Simulation summary

Crystal; Case; Theory; Remark; Energy difference from the AbbA BaaB stacking [meV per unit cell]; Interlayer gap Δz between the interfacial atomic planes [Å]; Change in electrostatic potential from the bottom vacuum to the top vacuum [mV]
bilayer of GaSe-type Ga2SeTe (Se-Ga-Ga-Te from the bottom) in AbbA AccA stacking; sites lettered from the bottom, anions in capitals; LDA; not checked against measurements; 67.64; 3.986; 635.0